Within DFT (r2SCAN), NiRuSi₂ (P4mm) is found to have a volume per atom of 12 Å3/atom.
Within r2SCAN+D3(BJ)-ATM, PdKO₆Br (P312) is found to have a formation energy from the elements of -0.4 eV/atom.
Within PET-OMat-S (machine-learned potential), PtPdTi₆ (Pm3̄) is found to have a formation energy from the elements of -0.5 eV/atom.
Within DFT-PBEsol, GaCuSiSe₄ (I4̄) is found to have a volume per atom of 23 Å3/atom.
RuPSe (P21/c) (at 6 GPa) was studied in hybrid DFT (HSE06), where its calculated band gap equals 1.0 eV.
Within hybrid DFT (HSE06), MgCd5Te6 (C222) (+1.5% shear strain between [010] and [001]) is found to have a lowest ω_opt(Γ) (< 0 if imaginary) of 37.75 cm-1.
Within PBEsol+DMFT, VSi₂ (vanadium disilicide) (Fddd) (-1.5% biaxial strain in the (100) plane) is found to have a largest screened d-shell local moment in the paramagnetic phase of 0.166 Bohr magnetons, a highest instantaneous on-site magnetic moment of the d electrons of 1.823 Bohr magnetons and a quasiparticle mass enhancement factor m*/mb of 1.194.
Within DFT (r2SCAN), Cu₄CdS₄Se (R3m) is found to have a volume per atom of 19 Å3/atom.
GaAs (gallium arsenide) (P4₂/mnm) was studied in SCAN0, where its calculated band gap equals 2.1 eV. As measured, GaAs (F-43m) has a band gap of 1.43 eV (bulk).
CuAg₃Cl₄ (I4̄2m) (+3.6% biaxial strain in the (100) plane, other dimensions held) was studied in hybrid DFT (HSE06) (remark: without LO-TO splitting), where its highest Γ-point phonon frequency equals 189 cm-1.
SnCoCl₄F₂ (P1̄) was studied in DFT-PBEsol, where its bulk modulus K equals 31 GPa.
AlNb₃C (Pm3̄m) was studied in PET-OMat-S (machine-learned potential), where its volume per atom equals 16 Å3/atom.
Within DFT-PBEsol, D022 VAl3 (I4/mmm) (+0.8% uniaxial strain along [100]) is found to have a lowest ω_opt(Γ) (< 0 if imaginary) of 220.3 cm-1.
Within RPA@r2SCAN, Cr₇Ge (Pm3̄) (remark: doubtful: it includes the strain energy of another functional's geometry) is found to have a formation energy from the elements of 0.0 eV/atom.
GaAl2InAs2PSb (Pm) was studied in PET-OMat-S (machine-learned potential), where its formation energy from the elements equals -0.3 eV/atom.
AlTiRu (I4mm) (+4.5% shear strain between [110] and [001]) was studied in TM, where its D(E) averaged from about 0.2 eV below to about 0.2 eV above EF equals 0.832 states/eV per atom, its average Fermi velocity equals 2.038 10⁵ m/s, its spin polarization P close to the Fermi level equals -3.52 %, its highest spin moment of any atom equals 0.447 Bohr magnetons, its total energy per atom referenced to zero strain equals 10.08 meV per atom and its shear component of the stress tensor equals 4.837 GPa.
Ag₃Cs₃Sb₂ (R3̄m) was studied in r2SCAN+SOC, where its formation energy from the elements equals -0.4 eV/atom.
Within DFT (LDA), L12 YPd3 (Pm-3m) is found to have a D(E) averaged from about 0.2 eV below to about 0.2 eV above EF of 0.563 states/eV per atom and an average Fermi velocity of 4.165 10⁵ m/s.
Ca4PCl5 (C2/m) was studied in hybrid DFT (HSE06) (remark: doubtful), where its CBM effective mass equals 0.56 mₑ.
Within PET-MAD-S 1.6 (machine-learned potential), Cd₂PbS₂Se (Cmc2₁) is found to have a polycrystalline shear modulus in the Voigt-Reuss-Hill approximation of 5.56 GPa, a Hill-averaged Young's modulus of 16.00 GPa, a Poisson's ratio (Voigt–Reuss–Hill average) of 0.440, a speed of sound (longitudinal, polycrystalline) of 3.061 km/s, a transverse acoustic velocity vT in polycrystalline form of 1.005 km/s and a Debye temperature from elastic constants of 110.9 K.
In3GaAl2Sb6 (Pmm2) was studied in hybrid DFT (HSE06), where its calculated band gap equals 0.9 eV.
ZnMg₂C₃N₆ (C2/m) was studied in DFT (LDA), where its calculated band gap equals 2.8 eV.
Be2Ge2P3As (C2) was studied in PET-OMat-S (machine-learned potential), where its formation energy from the elements equals -0.3 eV/atom.
ScAlN2 (P4/mmm) (+3.6% biaxial strain in the (001) plane, other dimensions held) was studied in WC, where its calculated min. direct gap equals 0.729 eV.
LaRbSSe (R3m) (on the lattice of CsLaSSe) was studied in DFT-PBEsol, where its calculated min. direct gap equals 2.573 eV.
MnCaF₆ (R3̄) (-3% uniaxial strain along [0001]) was studied in DFT-PBEsol, where its volume per atom equals 15 Å3/atom.
Zn2TeSe (Cm) was studied in MACE-MPA-0 (machine-learned potential) (remark: doubtful: this method may have relaxed the cell to another structure than the given one), where its volume per atom equals 31 Å3/atom.
Within DFT-PBEsol, MgCd2Zn2O5 (R3m) (+1% biaxial strain in the (10-10) plane) is found to have a calculated band gap of 0.2 eV.
Within r2SCAN+D4, Al₈P₇As (R3m) is found to have a CBM effective mass of 0.32 mₑ.
Within TPSS, InPt₂Mg (I4/mmm) is found to have a D(E) averaged from about 0.2 eV below to about 0.2 eV above EF of 0.246 states/eV per atom and an average Fermi velocity of 10.15 10⁵ m/s.
Within DFT-PBEsol, LiRbGeF₆ (P312) is found to have a C33 of 45.20 GPa, a C44 of 14.07 GPa, a Poisson's ratio (Voigt–Reuss–Hill average) of 0.293, a speed of sound (longitudinal, polycrystalline) of 3.725 km/s, a transverse acoustic velocity vT in polycrystalline form of 2.015 km/s and a Debye temperature from elastic constants of 268.2 K.
hexagonal WC (P-6m2) (+2.4% uniaxial strain along [0001], other dimensions held) was studied in hybrid DFT (HSE06) (remark: without LO-TO splitting), where its highest Γ-point phonon frequency equals 620 cm-1.